Simulation summary

[r2SCAN] Ce-substituted InGaZnO4 (R3m, 25% of the Ga sublattice, 3.1×10²¹ cm⁻³), crystal with Ga and Zn in separate layers, periodic array of neutral dopants, at the undoped r2SCAN lattice, no spin-orbit coupling (remark: not checked against measurements; its carriers are neither clearly free nor bound): mean energy of the second-lowest minority-spin Ce f level in the conduction band (above the valence band edge) = 4.15 eV, bottom of the second-lowest minority-spin Ce f level in the conduction band (above the valence band edge) = 3.83 eV, top of the second-lowest minority-spin Ce f level in the conduction band (above the valence band edge) = 4.70 eV, filling of the second-lowest minority-spin Ce f level in the conduction band = 0.0 %, share on Ce of the second-lowest minority-spin Ce f level in the conduction band = 91 %